Simulation summary

According to DFT (LDA), WNi2 [P6/mmm] has a softest optical mode frequency at q = 0 (negative if unstable) of 107.6 cm⁻¹.
According to MACE-MPA-0 (machine-learned potential), La$_3$RuZn$_2$ [P4/mmm, tetragonal] (biaxial ε$_∥$ = -0.8%, (001) plane) has a softest optical mode frequency at q = 0 (negative if unstable) of 27.07 cm⁻¹.
According to SG4, CsInSe$_2$ [I$\bar{4}$m2, tetragonal] (same cell size and shape as CsInTe$_2$) has a softest optical mode frequency at q = 0 (negative if unstable) of 27.43 cm⁻¹.
According to PET-MAD-S 1.6 (machine-learned potential), Sc$_2$HfAu$_2$ [P$\bar{3}$m1, trigonal] has a softest optical mode frequency at q = 0 (negative if unstable) of 69.07 cm⁻¹.
At the vdW-DF2 level, BaRaCaSeO6 [F-43m] shows a softest optical mode frequency at q = 0 (negative if unstable) of 102.6 cm⁻¹.
According to MACE-MPA-0 (machine-learned potential), Cd$_2$HgZn$_2$S$_5$ [R3m, rhombohedral] has a softest optical mode frequency at q = 0 (negative if unstable) of 25.37 cm⁻¹.
According to optB88-vdW, HfSn$_2$S$_6$ [R$\bar{3}$, rhombohedral] (under 2 GPa pressure) has a softest optical mode frequency at q = 0 (negative if unstable) of 21.91 cm⁻¹.
According to DFT (PBEsol), Zr$_6$CuAg [Pm$\bar{3}$, cubic] has a softest optical mode frequency at q = 0 (negative if unstable) of 91.75 cm⁻¹, an electron-phonon coupling strength λ of 1.136 and an electronic mean free path ℓ at room temperature of 1.675 nm.
At the DFT (PBEsol) level, KAu$_2$PSe$_4$ [I222, orthorhombic] (under 4.5 GPa pressure) shows a softest optical mode frequency at q = 0 (negative if unstable) of -39.31 cm⁻¹.
At the rVV10 level, AuTlBr$_4$ [C2/m, monoclinic] (biaxial ε$_∥$ = -1.5%, (010) plane) shows a softest optical mode frequency at q = 0 (negative if unstable) of 37.31 cm⁻¹.
At the PET-OMat-S (machine-learned potential) level, Ga4SnSb2Te [I-42m] (at 8 GPa) shows a softest optical mode frequency at q = 0 (negative if unstable) of 22.79 cm⁻¹.
At the EAM (force field) level, Zr$_5$Al$_2$ [C2/m, monoclinic] (under 6 GPa pressure) shows a softest optical mode frequency at q = 0 (negative if unstable) of 80.01 cm⁻¹.